{"formula": "trigonal Cs2Sn(NH2)6", "sg": "P-3", "xc": "the RPA on parting layers (on PBEsol's orbitals, with r²SCAN+rVV10's spacing and relaxation)", "exfoliation energy per unit area at the RPA level [meV/Å²]": 13.8}
{"formula": "rhombohedral Bi2Se3", "sg": "R-3m", "xc": "the RPA on parting layers (on PBEsol's orbitals, with rev-vdW-DF2's spacing and relaxation)", "exfoliation energy per unit area at the RPA level [meV/Å²]": 17.5}
{"formula": "Tl6SeS2", "sg": "P31m", "xc": "the RPA on parting layers (on PBEsol's orbitals, with r²SCAN+rVV10's spacing and relaxation)", "exfoliation energy per unit area at the RPA level [meV/Å²]": 21.2}
{"formula": "trigonal Pb2SeBr2", "sg": "P-3m1", "xc": "the RPA on parting layers (on PBEsol's orbitals, with r²SCAN+rVV10's spacing and relaxation)", "exfoliation energy per unit area at the RPA level [meV/Å²]": 9.7}
{"formula": "Na2Mg(SO3)2·2H2O", "sg": "P-1", "xc": "the RPA on parting layers (on PBEsol's orbitals, with r²SCAN+rVV10's spacing and relaxation)", "exfoliation energy per unit area at the RPA level [meV/Å²]": 24.8}
{"formula": "beta-TeO2", "sg": "Pbca", "xc": "the RPA on parting layers (on PBEsol's orbitals, with r²SCAN+D4's spacing and relaxation)", "exfoliation energy per unit area at the RPA level [meV/Å²]": 21.8}
{"formula": "rhombohedral Tl2TiTeO6", "sg": "R3", "xc": "the RPA on parting layers (on PBEsol's orbitals, with r²SCAN+rVV10's spacing and relaxation)", "exfoliation energy per unit area at the RPA level [meV/Å²]": 9.5}
{"formula": "1T-HfS2", "sg": "P-3m1", "xc": "the RPA on parting layers (on PBEsol's orbitals, with r²SCAN+D4's spacing and relaxation)", "exfoliation energy per unit area at the RPA level [meV/Å²]": 16.4}
{"formula": "orthorhombic Bi2S2ICl", "sg": "Pmm2", "xc": "the RPA on parting layers (on PBEsol's orbitals, with r²SCAN+D4's spacing and relaxation)", "exfoliation energy per unit area at the RPA level [meV/Å²]": 12.3}
{"formula": "orthorhombic SnGeSe2", "sg": "Pmc2_1", "xc": "the RPA on parting layers (on PBEsol's orbitals, with r²SCAN+rVV10's spacing and relaxation)", "exfoliation energy per unit area at the RPA level [meV/Å²]": 31.7}
{"formula": "trigonal Mg(IO3)2", "sg": "P3", "xc": "the RPA on parting layers (on PBEsol's orbitals, with r²SCAN+rVV10's spacing and relaxation)", "exfoliation energy per unit area at the RPA level [meV/Å²]": 54.5}
{"formula": "monoclinic HfTeSe4", "sg": "P2/m", "xc": "the RPA on parting layers (on PBEsol's orbitals, with r²SCAN+D4's spacing and relaxation)", "exfoliation energy per unit area at the RPA level [meV/Å²]": 17.6}
{"formula": "CdI2-type GeI2", "sg": "P-3m1", "xc": "the RPA on parting layers (on PBEsol's orbitals, with rev-vdW-DF2's spacing and relaxation)", "exfoliation energy per unit area at the RPA level [meV/Å²]": 12.6}
{"formula": "rhombohedral TiGeO3", "sg": "R-3", "xc": "the RPA on parting layers (on PBEsol's orbitals, with r²SCAN+U+rVV10's spacing and relaxation)", "exfoliation energy per unit area at the RPA level [meV/Å²]": 12.6}
{"formula": "monoclinic SrPbO2", "sg": "P2_1/m", "xc": "the RPA on parting layers (on PBEsol's orbitals, with r²SCAN+rVV10's spacing and relaxation)", "exfoliation energy per unit area at the RPA level [meV/Å²]": 16.5}
{"formula": "rhombohedral Bi2Sn3Te6", "sg": "R-3m", "xc": "the RPA on parting layers (on PBEsol's orbitals, with r²SCAN+rVV10's spacing and relaxation)", "exfoliation energy per unit area at the RPA level [meV/Å²]": 18.4}
{"formula": "monoclinic ZrSn2F8", "sg": "C2/m", "xc": "the RPA on parting layers (on PBEsol's orbitals, with r²SCAN+rVV10's spacing and relaxation)", "exfoliation energy per unit area at the RPA level [meV/Å²]": 9.1}
{"formula": "KHCO3", "sg": "P21/c", "xc": "the RPA on parting layers (on PBEsol's orbitals, with r²SCAN+rVV10's spacing and relaxation)", "exfoliation energy per unit area at the RPA level [meV/Å²]": 37.0}
{"formula": "GaGeTe", "sg": "R-3m", "xc": "the RPA on parting layers (on PBEsol's orbitals, with r²SCAN+D4's spacing and relaxation)", "exfoliation energy per unit area at the RPA level [meV/Å²]": 14.4}
{"formula": "LiNO2·H2O", "sg": "P21/c", "xc": "the RPA on parting layers (on PBEsol's orbitals, with r²SCAN+D4's spacing and relaxation)", "exfoliation energy per unit area at the RPA level [meV/Å²]": 30.0}
{"formula": "triclinic Mg3Si4O10(OH)2", "sg": "P-1", "xc": "the RPA on parting layers (on PBEsol's orbitals, with r²SCAN+rVV10's spacing and relaxation)", "exfoliation energy per unit area at the RPA level [meV/Å²]": 7.1}
{"formula": "orthorhombic LuScO2I2", "sg": "Pmm2", "xc": "the RPA on parting layers (on PBEsol's orbitals, with r²SCAN+rVV10's spacing and relaxation)", "exfoliation energy per unit area at the RPA level [meV/Å²]": 9.9}
{"formula": "trigonal WSeS", "sg": "P-3m1", "xc": "the RPA on parting layers (on PBEsol's orbitals, with r²SCAN+D4's spacing and relaxation)", "exfoliation energy per unit area at the RPA level [meV/Å²]": 21.2}
{"formula": "trigonal Ge2Se3", "sg": "P-31m", "xc": "the RPA on parting layers (on PBEsol's orbitals, with optB86b-vdW's spacing and relaxation)", "exfoliation energy per unit area at the RPA level [meV/Å²]": 13.8}